Calculated properties

We ran r²SCAN ΔSCF on r²SCAN+rVV10 geometries on a surface W atom (bonded to 10 W, and to S and F of the adsorbate; level with the adsorbate-free surface's top heavy atom) beside reacted SF6 (split into FS (on W) and 5 × F (on W)) on pristine W(110) (surface concentration Γ = 0.88 nm⁻²) (remark: its lab check passed, but had no case like this; other products may be lower) and found that its binding energy Eb of the tungsten 4f7/2 level with respect to the Fermi energy after calibration to one experimental line is 31.40 eV, its tungsten 4f7/2 core-electron binding energy shift (ΔCEBE) from the same level in the substrate is 0.01 eV, its W 4f7/2 CLS in the initial-state approximation, relative to the substrate peak is 0.19 eV and its final-state contribution to the W 4f7/2 core-level shift relative to the substrate peak is -0.18 eV.